Simulation summary

With PBEsol, we obtain for a Si–vacancy defect pair (Si_Ni–v_Ni) in fcc Ni (lowest-energy state along the hop path) a local moment on the solute of -0.1 μB and a change in the total moment from the defect of -3.2 μB.

With PBEsol, we obtain for a substitutional vanadium impurity next to a single vacancy in face-centered cubic Ag (lowest-energy state along the hop path) a local moment on the solute of 2.6 μB and a change in the total moment from the defect of 3.5 μB.

With RPBE, we obtain for a substitutional Ge impurity (Ge_Co) in fcc Co a local moment on the solute of -0.1 μB and a change in the total moment from the defect of -3.1 μB.